## oxygen interstitial close to the amorphous Al₂O₃/amorphous InGaZnO₄ interface, host a-InGaZnO₄, depth from interface 1: 1.5 Å, bonded neighbors: 1 O at q = +2, 1 Al and 1 Ga at q = -2
r2SCAN results
remark: one site in one model; shallow levels aren't counted; includes a wider rearrangement of the stack; the defect moves or rebonds away from this site; its depth differs with its charge
energetically favored charge state with the Fermi level at the top of the valence band of amorphous InGaZnO₄: 2 e
most stable charge state when EF lies at the CBM of a-InGaZnO₄: -2 e